DFT results

We ran DFT (PBEsol) on monoclinic Cr2ZrS4 in No. 12 (spins antiparallel between neighbouring (100) planes) and found that its volume is 17.2 Å³ per atom. We ran r2SCAN+SOC on TaCu6Al5 in Cmmm (+0.8% biaxial strain in the (001) plane) and found that its volume is 13.4 Å³ per atom. We ran PET-OMat-S (machine-learned potential) on tetragonal PbSn2Cd2Te5 in No. 107 and found that its volume is 31.8 Å³ per atom. When orthorhombic PdNi2B in No. 63 is calculated with r2SCAN meta-GGA, the volume is 10.3 Å³ per atom. We ran r2SCAN meta-GGA on tetragonal CaSnNb2O8 in No. 119 and found that its volume is 13.7 Å³ per atom. When Mg2Cd3S3Se2 in Imm2 (-0.5% uniaxial strain along [001]) is calculated with r2SCAN meta-GGA, the volume is 25.6 Å³ per atom. We ran MACE-MPA-0 (machine-learned potential) on tetragonal AgZn2AlTe4 in No. 121 and found that its volume is 30.7 Å³ per atom. When hexagonal MgZnSn in No. 194 is calculated with DFT-LDA, the volume is 19.3 Å³ per atom. When Ni2Ir4GaAl in P4/mmm is calculated with r2SCAN+rVV10 (remark: doubtful), the volume is 13.0 Å³ per atom. When Hf4FeGa in P4/mcc is calculated with SevenNet-0 (machine-learned potential), the volume is 19.2 Å³ per atom. We ran r2SCAN meta-GGA on monoclinic GaAlBP3 in No. 8 and found that its volume is 17.2 Å³ per atom. We ran EAM (force field) on orthorhombic TiNiCu4Al2 in No. 47 (biaxial ε_∥ = -2%, (010) plane) and found that its volume is 13.7 Å³ per atom.